Calculated properties

monoclinic Hf2Ni5N (space group No. 11) by DFT (r2SCAN) (remark: the magnetic order is undecided) -> net magnetization 0.00 μ_B/atom